First-principles data

GGA-PBEsol run on Ni (Fm-3m), in shear on (111) along [-1-12], other stresses relaxed (remark: not checked against measurements; approximate; only a few wavevectors were tested) finished: true stress at the onset of the first instability (elastic) = 14.7 GPa, shear strain (engineering) at the first loss of stability = 16.1 %